Calculated properties

## reaction Ir(EtCp)(cod)* → Ir(cyclo[CCH2CH2CHCHCH2CH2CH])(EtCp)* + H* on Ir(211), cod: 1,5-cyclooctadiene
harmonic transition-state theory on r²SCAN+rVV10//rev-vdW-DF2 results
remark: the same calculation in rev-vdW-DF2 missed its lab check on barriers
log10 of the forward rate coefficient in s⁻¹ at 200 °C: 11.7
log10 of the forward rate coefficient in s⁻¹ at 300 °C: 12.1
log10 of the forward rate coefficient in s⁻¹ at 400 °C: 12.3
log10 of the reverse rate coefficient in s⁻¹ per surface site at 300 °C, for unit coverages of the reacting species: -5.2
log10 of the reactive sticking coefficient at 300 °C: 0.0

## the reaction Ru(EtCp)(dmpd)* + O* → Ru(cyclo[C(CHCH3)CHCHCHCH])(dmpd)* + OH* on Ru(10-11), dmpd: 2,4-dimethylpentadienyl
harmonic transition-state theory on r²SCAN+rVV10//rev-vdW-DF2 results
remark: the same calculation in rev-vdW-DF2 missed its lab check on barriers
log10 of the forward rate constant in s⁻¹ at 200 °C, per site at unit coverages: -3.3
log10 of the forward rate constant in s⁻¹ at 300 °C, per site at unit coverages: -0.3
log10 of the forward rate constant in s⁻¹ at 400 °C, per site at unit coverages: 1.7

## the reaction SiHF2* → SiF2* + H* on Rh(111)
harmonic transition-state theory on RPBE//rev-vdW-DF2 results
remark: the saddle is mainly another motion than the bond's breaking
log10 of the forward rate coefficient in s⁻¹ at 200 °C: 12.4
log10 of the forward rate coefficient in s⁻¹ at 300 °C: 12.3
log10 of the forward rate coefficient in s⁻¹ at 400 °C: 12.3
log10 of the reverse rate coefficient in s⁻¹ per surface site at 300 °C, for unit coverages of the reacting species: 4.2

## reaction CH2C* + O* → CHC* + OH* on the Mo(110) surface
harmonic transition-state theory on RPBE//rev-vdW-DF2 results
remark: only an estimate, as no saddle converged
log10 of the forward rate constant in s⁻¹ at 200 °C, per site at unit coverages: 2.0
log10 of the forward rate constant in s⁻¹ at 300 °C, per site at unit coverages: 3.9
log10 of the forward rate constant in s⁻¹ at 400 °C, per site at unit coverages: 5.3
log10 of the reverse rate coefficient in s⁻¹ per surface site at 300 °C, for unit coverages of the reacting species: 6.3